Calculated properties

According to PBE, WGeSi [I4mm] has an enthalpy of formation of -0.11 eV/atom.

At the SevenNet-0 (machine-learned potential) level, AlLuO3 [P-3m1] shows an enthalpy of formation of -2.99 eV/atom.

At the PBEsol level, AgInB2C2 [P-3m1] shows an enthalpy of formation of 0.38 eV/atom.

According to r2SCAN, Zr$_{2}$HfN$_{3}$ [P$\bar{3}$m1] has an enthalpy of formation of -1.93 eV/atom.